Q: What does CAM-B3LYP give for Cu2CdGeS2Se2 (Fmm2) (-2.4% biaxial strain in the (001) plane)?
A: The wavenumber of the lowest-lying optical phonon at the Brillouin zone centre (negative if imaginary) is 61.75 cm⁻¹.